DFT results

cubic Cs2TlMnCl6(110) surface (Fm-3m, No. 225), 11.2 Å thin film by r²SCAN -> E_surf 0.2 J m-2
Pt2Ni2Cu3Ru (I4mm) by rVV10 -> calculated band gap 0.0 eV
ScTiIrNi (F-43m), Pt substituting for Ni, 1 in 8 by r²SCAN -> unit-cell edge length a 6.254 Å, ⟨d_NN⟩ (dopant site, 8-fold coordination) 2.753 Å, change in cell volume per atom 0.905 %
tetragonal Ga5As4Sb (I-4m2, No. 119), neutral Ga-on-As antisite defect (site 2 of 2), 30 atoms per supercell, pure elements as reference by r²SCAN -> ΔE_f 2.1 eV
Sc6Ru5Fe (C2/m), Os substituting for Ru (site 1 of 3), 1 in 10 by r²SCAN -> ⟨d_NN⟩ (dopant site, 8-fold coordination) 2.767 Å, change in cell volume per atom 0.097 %
tetragonal HfTa3C4 (I4/mmm, No. 139), neutral Hf vacancy, 32 atoms per supercell, pure elements as reference by r²SCAN -> ΔE_f 5.3 eV
monoclinic Ni2Zr3Ge4 (C2/m, No. 12), neutral Zr vacancy (8-fold site), 27 atoms per supercell, pure elements as reference by SevenNet-0 (machine-learned potential) -> ΔE_f 2.0 eV
monoclinic Pb2HfTiO6 (Cm, No. 8) by PBEsol0 -> calculated maximum bandgap in the neighbourhood of the Fermi energy 4.437 eV, calculated gap between the highest occupied and lowest unoccupied levels 4.437 eV
orthorhombic SrAuP (Cmc21, No. 36) by SevenNet-l3i5 (machine-learned potential) (remark: without LO-TO splitting) -> ω_max(Γ) 295 cm-1
Zr4NbAu3 (P4/mmm), Pd substituting for Au (8-fold site), 1 in 12 by HSE -> average DOS within approximately ±0.4 eV of the Fermi level 0.908 states/eV per atom
monoclinic Ba2Sr6Ca(110) surface (C2/m, No. 12), 10.8 Å thin film by r²SCAN -> average DOS within approximately ±0.2 eV of the Fermi level 1.465 states/eV per atom
triclinic PtNi2Te3Se2S (P1, No. 1) by r²SCAN+rVV10 -> mean nearest-neighbour (NN) distance of sulfur for a coordination number of 3 2.374 Å